At the r2SCAN level, Ti2AlC MAX phase (P63/mmc) shows a theoretical density of 4.036 g/cm³, a mean nearest-neighbor separation of 2.299 Å, a cell parameter a of 3.055 Å, a c-axis lattice parameter of 13.72 Å and a Ti-site bond length averaged over the 3 nearest neighbours of 2.103 Å. Measurements on it find a density of 4.1 g/cm³ (211 MAX phase) and a = 3.06, c = 13.62 Å (H phase, Cr2AlC type).
At the r2SCAN level, ordered Mg$_{1.25}$Cd$_{0.75}$C (P$\bar{4}$3m, No. 215) shows a theoretical density of 4.893 g/cm³, a mean nearest-neighbor separation of 2.374 Å, a cell parameter a of 5.561 Å, a mean interatomic distance between magnesium and its 4 nearest neighbouring atoms of 2.388 Å and a mean interatomic distance between cadmium and its 4 nearest neighbouring atoms of 2.445 Å.